Calculated properties

crystal  space group  method  hot-electron lifetime 15 eV above the conduction band edge (G0W0) [fs]
AuAgO3  C2  G0W0 from r2SCAN  0.94